Calculated properties

Task: estimate the DFT (LDA) result for substitutional N on the O site (2-fold site) in orthorhombic MgVO₃ (Cmcm) (1 of 24 replaced) (remark: doubtful: it includes the strain energy of another functional's geometry).
Answer: substitution energy 3.03 eV

Task: estimate the DFT (PBEsol) result for substitutional Sc on the Pd site (site 1 of 2) in D022 NbPd₃ (1 of 27 replaced).
Answer: substitution energy 0.28 eV

Q: What does DFT (r2SCAN) give for substitutional O on the N site (site 2 of 3) in rhombohedral Hf₃Zr₄N₇ (R3) (1 of 14 replaced) (remark: doubtful)?
A: The substitution energy is -1.31 eV.

Task: estimate the DFT (LDA) result for substitutional O on the F site in trigonal Na₂SnF₆ (P-31m) (1 of 36 replaced) (remark: doubtful: it includes the strain energy of another functional's geometry).
Answer: substitution energy 3.92 eV

Task: estimate the DFT (r2SCAN) result for Al substituting for Pt in NbSnPtS6 (P3m1) (1 in 4) (remark: doubtful: it includes the strain energy of another functional's geometry).
Answer: substitution energy -1.11 eV

Q: What does PET-OMat-S+D3(BJ) (machine-learned potential) give for substitutional La on the Zr site (site 1 of 2) in monoclinic BaSr₃Zr₄O₁₂ (Pm) (1 of 8 replaced)?
A: The substitution energy is 3.14 eV.

Task: estimate the DFT (LDA) result for substitutional Pd on the Pt site in trigonal Ca₃Pt₂In₃ (P31m) (1 of 6 replaced) (remark: doubtful: it includes the strain energy of another functional's geometry).
Answer: substitution energy 0.34 eV

Task: estimate the DFT (r2SCAN) result for Bi substituting for V (next to 6 Se) in Hf3V2Se9Te (P3m1) (1 in 6) (remark: doubtful: it includes the strain energy of another functional's geometry).
Answer: substitution energy 1.53 eV

Task: estimate the DFT (r2SCAN) result for substitutional Si on the Te site in tetragonal Bi₂O₂Te (I4/mmm) (1 of 5 replaced).
Answer: substitution energy 2.64 eV

Q: What does BEEF-vdW give for substitutional Ag on the Cu site in rhombohedral SrAu₂Cu (R-3m) (1 of 8 replaced) (remark: doubtful: it includes the strain energy of another functional's geometry)?
A: The substitution energy is -0.08 eV.

Q: What does AM05 give for substitutional P on the C site in tetragonal YRu₂Zn₂C (P4/mmm) (1 of 4 replaced) (remark: doubtful: it includes the strain energy of another functional's geometry)?
A: The substitution energy is -0.75 eV.

Q: What does PET-OMAD-S (machine-learned potential) give for Ta substituting for Ca (8-fold site) in Ca3Ir2Si4 (C2/m) (1 in 9)?
A: The substitution energy is 1.68 eV.

Q: What does DFT (LDA) give for substitutional Sn on the Al site (site 4 of 6) in rhombohedral GaAl₃As₄ (R3m) (1 of 18 replaced) (remark: doubtful: it includes the strain energy of another functional's geometry)?
A: The substitution energy is 1.88 eV.

Task: estimate the hybrid DFT (HSE06) result for substitutional Co on the Rh site in cubic LiZrRhSn (F-43m) (1 of 8 replaced) (remark: doubtful: it includes the strain energy of another functional's geometry).
Answer: substitution energy 2.18 eV

Q: What does HSE06+D3(BJ) give for Br substituting for Se (site 3 of 4) in In8Te3Se4S (P3m1) (1 in 12) (remark: doubtful: it includes the strain energy of another functional's geometry)?
A: The substitution energy is 0.89 eV.

Q: What does MACE-MPA-0 (machine-learned potential) give for substitutional Sn on the Ga site (9-fold site) in cubic Gd₄PdGa₁₂ (Im-3m) (1 of 24 replaced)?
A: The substitution energy is 0.24 eV.

Task: estimate the DFT (PBEsol) result for substitutional In on the Ga site (site 1 of 4) in rhombohedral Ga₄PSb₃ (R3m) (1 of 16 replaced).
Answer: substitution energy 0.46 eV

Q: What does DFT (LDA) give for substitutional Cu on the Nb site in monoclinic NbTe₄ (C2/c) (1 of 6 replaced) (remark: doubtful: it includes the strain energy of another functional's geometry)?
A: The substitution energy is 3.02 eV.

Task: estimate the DFT (PBEsol) result for substitutional Pd on the Co site (next to 4 Co and 8 Ni) in tetragonal WCo₃Ni₄ (I4/mmm) (1 of 12 replaced).
Answer: substitution energy 0.06 eV

Task: estimate the MACE-MPA-0 (machine-learned potential) result for B substituting for N in Y4CNSe2 (P2/m) (1 in 4).
Answer: substitution energy 3.10 eV

Q: What does DFT (PBEsol) give for Nb substituting for Zr in Zr3Ta2Ge3 (P63/mcm) (1 in 12)?
A: The substitution energy is 0.92 eV.

Task: estimate the PBEsol+D3(BJ) result for substitutional P on the Se site (next to 1 Cd and 3 Mg) in trigonal MgCdZnSe₃ (P3m1) (1 of 12 replaced) (remark: doubtful: it includes the strain energy of another functional's geometry).
Answer: substitution energy 2.63 eV

Q: What does SevenNet-l3i5 (machine-learned potential) give for substitutional N on the O site (site 2 of 2) in tetragonal TiSn₂O₆ (P4₂/mnm) (1 of 24 replaced)?
A: The substitution energy is 4.07 eV.

Task: estimate the TM result for Si substituting for B (next to 2 N) in B5N2P2As (I-4m2) (1 in 25) (remark: doubtful: it includes the strain energy of another functional's geometry).
Answer: substitution energy 1.15 eV

Task: estimate the PET-MAD-S 1.6 (machine-learned potential) result for substitutional Ag on the Au site (site 1 of 4) in trigonal Au₄In₃Sn₃ (P3m1) (1 of 12 replaced).
Answer: substitution energy 0.61 eV

Task: estimate the MS-B86bl result for substitutional Cl on the Se site in hexagonal Zr₂Se (P6₃/mmc) (1 of 8 replaced) (remark: doubtful: it includes the strain energy of another functional's geometry).
Answer: substitution energy 1.25 eV

Q: What does DFT (PBEsol) give for W substituting for Mo in TaVMoRu (P4mm) (1 in 8)?
A: The substitution energy is 0.17 eV.

Q: What does hybrid DFT (HSE06) give for substitutional Au on the Pb site in zero-dimensional perovskite Cs₄PbBr₆ (1 of 4 replaced)?
A: The substitution energy is 2.95 eV.

Task: estimate the PET-OMat-S (machine-learned potential) result for Cu substituting for Zn in PbSn2ZnS4 (P1) (1 in 4).
Answer: substitution energy 1.25 eV

Q: What does DFT (PBEsol) give for substitutional Sc on the Ti site (site 2 of 3) in monoclinic MgTi₅Ni₆ (C2/m) (1 of 10 replaced)?
A: The substitution energy is -0.07 eV.

Q: What does SCAN+rVV10 give for substitutional Cl on the F site (site 3 of 3) in monoclinic SrCrF₅ (C2/c) (1 of 20 replaced) (remark: doubtful: it includes the strain energy of another functional's geometry)?
A: The substitution energy is 2.19 eV.

Task: estimate the hybrid DFT (HSE06) result for substitutional Sn on the Ga site (site 2 of 2) in orthorhombic Ga₃Al₂B₃P₈ (P222) (1 of 6 replaced).
Answer: substitution energy 2.24 eV